First-principles data

* tetragonal lutetium disilicate (100) surface [P4₃2₁2], terminated by O (out of LuSiO₂), with half a layer of O, half a layer of O and LuSiO beneath: DFT (r2SCAN) filled surface-state position with respect to the VB maximum 2.65 eV, energy separation of unfilled surface states below the conduction-band bottom 0.96 eV, mean of the two principal surface stresses (tension positive) 1.6 N/m
* rutile SnO2 [P42/mnm], vacancy of O next to a vacancy of Sn: DFT (r2SCAN) (remark: the host may rearrange around v_O–v_Sn(+1); v_O–v_Sn can rearrange into a lower defect) metastable (0/+) charge transition level above the VBM 0.69 eV
* Ga₁.₅Al₀.₅Se₃ [Cc], random alloy: hybrid DFT (HSE06) calculated VBM–CBM gap 2.30 eV
* monoclinic mercury cadmium oxide HgCd₄O₅ (010) surface [C2/m], HgCd₄O₅-terminated, with HgCd₄O₅ beneath: DFT (r2SCAN) work function 4.91 eV